bcc Mo(110) / ThSi2-type LaSi2(100) junction, sequence from the lowest layer up, 26:3 near-coincidence of surface cells, strains within 1.4%, 7° rotation between one crystal's close-packed rows and the next's; LAK + Landauer transport (remark: the same calculation in r2SCAN missed its lab check on sharp joins of pure metals; an idealized interface; a layer is distorted or partly rebuilt; a lower structure may exist); resistance-area product: 2.83 fΩ m²; average electron reflection coefficient, incident from the bottom Mo: 78.8 %; R̄ for electrons incident from the upper LaSi2: 56.6 %; Landauer conductance per unit area: 0.2392 ×10¹⁵ S/m²
twin boundary on (10-15) in WC-type WC; r2SCAN + Landauer transport (remark: this method missed its lab check on pure metals' clean boundaries; a lower structure may exist); resistance-area product: 14.9 fΩ m²; average probability of electron reflection: 77.8 %; Landauer conductance per unit area: 0.05234 ×10¹⁵ S/m²